Ni3AuSn2Sb (space group P1, no. 1) by HSE => computed band gap 0.00 eV
Ag2Ga2SSe3(100) (space group C2, no. 5), 16.3 Å film by HISS => computed band gap 2.48 eV